Computed values

r2SCAN gives antipolar orthorhombic (Pbca) HfO2 with Al on 6.25% of the cation sites and compensating vacancies on 1.56% of the O sites, with the dopants filling adjacent cation planes in turn, normal to the polar phase's c axis (Hf30Al2O63 periodic cell, no epitaxial constraint, relaxed lattice) (remark: not checked against measurements) a shortest edge of the pseudocubic cell of 4.993 Å, a middle edge of the pseudocubic cell of 5.048 Å and a longest edge of the pseudocubic cell of 5.200 Å.

HSE06 on r2SCAN+rVV10 geometries gives wurtzite AlN with Sc on 50% of the cation sites ((0001) film at -3% biaxial strain, one quasi-random Al24Sc24N48 cell, uniform polarization reversal through the layered hexagonal structure) (remark: not checked against measurements) a switching barrier of 250.3 meV per formula unit.